Computed values

formula  case  functional  remark  energy relative to the wurtzite phase [meV per formula unit]
AlN, layered hexagonal, buckling suppressed by constraint, Er dopant on 4.17% of cation sites  stress-free, one quasi-random Al46Er2N48 cell  DFT (LDA)  not checked against measurements  180.1
sphalerite-structure GaN:(Mg,Zr) with 25 at.% Mg and 25 at.% Zr relative to all cations  stress-free, one quasi-random Ga24Mg12Zr12N48 cell  DFT (r2SCAN)  not checked against measurements  65.0